Computed values

aluminum monoxycarbide (I-42d, no. 122), point defect He_i[0], 32-atom cell, from the pure elements by SevenNet-0 (machine-learned potential) => formation energy 0.20 eV
FeMn3Hf2 (P63/mmc, no. 194), (10-10)-oriented surface, 8.3 Å film by DFT (r2SCAN) (remark: doubtful) => γ_surf 1.86 J m⁻²
GaIn3PAs3 (P3m1, no. 156), (11-20)-oriented surface, 8.4 Å film by DFT-PBEsol => γ_surf 0.50 J m⁻²
Ga8P6AsSb (Amm2, no. 38), point defect Ga_P[0] (site 3 of 3), 32-atom cell, from the pure elements by DFT-PBEsol => formation energy 1.89 eV
Tl3Fr2I5 (C2/m, no. 12), (010)-oriented surface, 10.1 Å film by DFT-PBEsol => electron affinity χ 1.86 eV
KNa2GaH6 (Fm-3m) by BLYP (remark: doubtful: it includes the strain energy of another functional's geometry) => formation enthalpy -0.02 eV per atom
NbPo2H (R3m, no. 160), two-dimensional crystal, 3 layers by HISS => valence band maximum below the vacuum level 4.71 eV
SnHgCu2Se3S (Cm, no. 8) by DFT (r2SCAN) => Cu2HgSnSe4–Cu2HgSnS4 mixing energy (I-42m endmembers as reference) 1.968 meV/atom
In4AuNi (P4/mmm, no. 123) by DFT (r2SCAN) => formation enthalpy -0.25 eV per atom
Bi2Si2O7 (C2/m, no. 12) by DFT (LDA) => theoretical maximum bandgap in the neighbourhood of the Fermi energy 2.272 eV, theoretical energy of the lowest unoccupied state relative to the highest occupied state 2.272 eV
Zr2ScMg3 (C2/m, no. 12) by DFT (r2SCAN) => a 19.98 angstrom, cell length b 3.162 angstrom, c 10.14 angstrom
ZnHg4Cd3S8 (Pm, no. 6), point defect Cu_i[0], 32-atom cell, from the pure elements by SOGGA (remark: doubtful: it includes the strain energy of another functional's geometry) => formation energy 1.29 eV